First-principles data

formula  symmetry  method  result
PrCoC2  Cc, no. 9  r2SCAN meta-GGA  volume per atom 13.2 Å^3/atom
BaCa3F8  Pm-3m, no. 221  r2SCAN meta-GGA  11 component of the elastic stiffness tensor in Voigt notation 143 GPa; 12 component of the elastic stiffness tensor in Voigt notation 48.0 GPa; 44 component of the elastic stiffness tensor in Voigt notation 28.4 GPa
RbKWS4  P2_1/m, no. 11  r2SCAN+rVV10  volume per atom 28.7 Å^3/atom
RbMgAlS3  Cmcm, no. 63  r2SCAN meta-GGA  EFG Vzz (Rb) 3.49 ×10²¹ V/m²; EFG asymmetry parameter η at the Rb site 0.62; size of the Rb NMR quadrupolar coupling CQ 11.3 MHz; highest NQR transition frequency for Rb 5.98 MHz; EFG Vzz (Mg) 1.45 ×10²¹ V/m²; EFG asymmetry parameter η at the Mg site 0.10
V4Mo2C3As3  C2/c  r2SCAN meta-GGA  EFG Vzz (Mo) 2.41 ×10²¹ V/m²; EFG asymmetry parameter η at the Mo site 0.36; size of the Mo NMR quadrupolar coupling CQ 1.28 MHz; highest NQR transition frequency for Mo 0.376 MHz
gadolinium monosilicide (GdSi)  Pnma, no. 62  r2SCAN meta-GGA  ε2^inter(0.5 eV) 48; ε2^inter(0.75 eV) 26; ε2^inter(1 eV) 21; ε2^inter(1.25 eV) 17; ε2^inter(1.5 eV) 17; ε2^inter(2 eV) 14
YSc2S3  Immm  r2SCAN meta-GGA  lightness (L*) 84; a* value -1; CIELAB yellow-blue coordinate b* 38; colour coordinate C* (CIELAB) 38
Nb12RhAu3  Pmmm, no. 47  r2SCAN meta-GGA  number of 4d electrons per niobium atom in filled states 4.3; occupied Nb 4d band centre relative to EF -2.11 eV; number of 4d electrons per rhodium atom in filled states 8.1; occupied Rh 4d band centre relative to EF -3.27 eV; number of 5d electrons per gold atom in filled states 9.4; occupied Au 5d band centre relative to EF -5.75 eV
Cs5PaO6  C2/m  r2SCAN+rVV10  computed band gap in the semiconducting spin channel 3.76 eV
C12H20ClN5  P-1, no. 2  r2SCAN+rVV10 shifted to the HSE06 gap  static refractive index n(0) 1.69; electronic contribution to the dielectric constant 2.86; refractive index at a wavelength of 589 nm 1.72; long-wavelength birefringence 0.242; birefringence at 589 nm 0.274; Vd 33
PdAgZn2  Fm-3m, no. 225  r2SCAN meta-GGA  bare plasma frequency ωpl 9.01 eV; vF,rms 12.5 ×10⁵ m/s; λ × ρ0 7.63 ×10⁻¹⁶ Ω m²
TiNbNi  Fddd, no. 70  r2SCAN meta-GGA  ⟨V_Bader⟩(Ti) 11.4 Å^3; ⟨V_Bader⟩(Nb) 18.2 Å^3; ⟨V_Bader⟩(Ni) 15.8 Å^3